compound & space group & method & shear modulus [GPa] & Young's modulus [GPa] \\
\hline
InHf$_{3}$N & Cmcm & DFT-r2SCAN & 84 & 212 \\
Au$_{2}$YO$_{4}$ & C2/c & DFT-r2SCAN & 54 & 146 \\
Ta$_{7}$Ba$_{8}$O$_{24}$ & P3m1 & DFT-r2SCAN & 62 & 160 \\
BiPoONF$_{2}$ & Pmm2 & DFT-r2SCAN & 39 & 105 \\
cubic perovskite BaNbO3 & Pm-3m & DFT-r2SCAN & 99 & 253 \\
RhFeMn$_{2}$Si & P2$_{1}$ & DFT-r2SCAN & 74 & 190 \\
RuKO$_{3}$ & R-3 & DFT-r2SCAN & 34 & 89 \\
Zn2GaMoO5 (zinc gallium molybdenum oxide) & P3m1, #156 & DFT-r2SCAN & 40 & 113 \\